Simulation summary

compound  space group  case  method  remark  result
IGZO  -  O primary knock-on atom (PKA), layered, Ga/Zn-ordered structure, axes b < a < c, bonded to 1 Ga and 3 In, 182-atom cell at 0 K, kicked along [-1 0.49 -0.37], 60° from pointing at a bonded neighbour, on a line that passes 0.8 Å from the Zn atom 3.7 Å ahead  r²SCAN molecular dynamics  may be off, as a trajectory didn't conserve energy well  greatest kinetic energy of any other atom (after a recoil of 20.6 eV) 5.2 eV
reaction ScCp2Cl* + Si* → ScCp2* + SiCl* on Sc/Si-terminated ScSi(010) (axes c < a < b)  -  -  RPBE//rev-vdW-DF2  no saddle, and the path may rise further  energy of the proposed path's top above the separately adsorbed reactants 2.49 eV
HZO  No. 7  interstitial O (Oᵢ), net spin 0 μB at charge +2 and 1 μB at charge +1, in a metastable form at charge +2  r²SCAN  one charge is never the lowest (negative U); one charge would lose its carrier to a band; from an extrapolated curve; such values missed their lab check  relaxation energy (charge +2, from the geometry of charge +1) 1.02 eV
niobium nitride  No. 187  Fe dissolved, rich limits set by the pure elements or spontaneous vacancies, ignoring other compounds  PBEsol on r²SCAN geometries  the same calculation in r2SCAN missed its lab check  equilibrium activation energy of diffusion by Nb vacancies, from its most stable site (Nb-rich) 6.10 eV; equilibrium activation energy of diffusion by N vacancies, from its most stable site (Nb-rich) 5.99 eV; equilibrium activation energy of diffusion by Nb vacancies, from its most stable site (N-rich) 3.44 eV; equilibrium activation energy of diffusion by N vacancies, from its most stable site (N-rich) 13.97 eV
alpha-quartz silica  -  C–As defect pair (C_O–As_Si), net spin 2 μB at charge +3 and 1 μB at charge +2, in a metastable form at charge +2  r²SCAN  it has rearranged away from the named sites; one charge is never the lowest (negative U); the same atoms are lower as another defect; the spin is unsure; the pair isn't bound at some charges; an unsure charge correction; such energies were too low in their lab check  vertical emission energy if radiative (electron capture at charge +3) 5.04 eV; vertical photoionization energy (hole release from charge +3) 1.57 eV
SiHI₂ adsorbed on the Si-terminated (110) face of Mo₃Si after preadsorption of 3.7 N(CH₃)₂ species per nm²  -  1.35 nm² cell  r²SCAN+rVV10//rev-vdW-DF2  the same calculation in rev-vdW-DF2 missed its lab check on clean surfaces; the layer rearranges into a higher form than its reference, and a lower one may exist; the search may have missed a lower arrangement of the layer  formation energy (against HI(g), SiH4(g) and H2(g)) -2.75 eV
bare Re(0001)  -  ordered monolayer of the thiol C4H10S (R-SH → RS* + ½ H2, R = butyl)  BEEF-vdW on rev-vdW-DF2 geometries  this kind of calculation missed its lab check  packing density with the lowest energy per molecule (out of 3.81, 4.36 and 5.08) 3.81 molecules/nm²
magnesium oxide  No. 225  vacancy–N defect pair (V_Mg–N_O), charge -1, spin 1, about C2v symmetry, nucleus: O with 5 Mg at 1.99 to 2.06 Å, 3.05 Å from the atom with the most spin, mean of 4 alike  r²SCAN on HSE06 geometries  in a test radical the isotropic part was over 25% off the all-electron value  isotropic ¹⁷O hyperfine coupling a -3.30 MHz; axial ¹⁷O hyperfine coupling b (A∥ = a + 2b) -3.06 MHz
Ru(CHD)(CO)* → Ru(CO)* + CHD* step on Ru(10-11)  -  chd: 1,3-cyclohexadiene  harmonic transition-state theory on r²SCAN+rVV10//rev-vdW-DF2  the same calculation in rev-vdW-DF2 missed its lab check on barriers; an adsorbate's ring lies on the surface, and has nearly left its metal; close to its periodic image, so may depend on the cell's size; the barrier may be too low, as DFT didn't follow the whole path; DFT didn't follow the whole path  log10 of the forward rate constant in s⁻¹ (200 °C) -2.0; log10 of the forward rate constant in s⁻¹ (300 °C) 0.6; log10 of the forward rate constant in s⁻¹ (400 °C) 2.5
diamond cubic Si  Fd-3m  C on Si's site next to In on Si's site, net spin 1 μB at charge 0 and 0 μB at charge -1  HISS  from an extrapolated curve; such barriers missed their lab check, and real ones can be far lower  Marcus capture barrier (electron capture at charge 0) 1.78 eV; classical capture barrier from the configuration-coordinate curves (hole capture at charge -1) 0.00 eV; Marcus capture barrier (hole capture at charge -1) 0.00 eV
monoclinic zirconia  No. 14  Si–Ge defect pair (Si_Zr–Ge_Zr), charge +1, C1 symmetry, local vibrational mode: the 3rd highest of 3  r²SCAN  its lab check passed, but had no case like this; may lie within the host's longitudinal optical band  harmonic wavenumber 825 cm-1; harmonic wavenumber (³⁰Si in place of ²⁸Si at the defect's Si) 815 cm-1
c-indium oxide  -  F–Mg defect pair (Fᵢ–Mg_In), charge -1, spin 1/2, on the In site with 6 O at a mean 2.18 Å, about C1 symmetry, nucleus: O with 1 Mg at 2.01 Å and 2 In at 2.18 to 2.26 Å, with the most spin  r²SCAN on HSE06 geometries  a lower, rearranged state exists  quadrupole coupling eQVzz/h of ¹⁷O -13.1 MHz; net spin on the atom (in its Voronoi cell) 0.823 electrons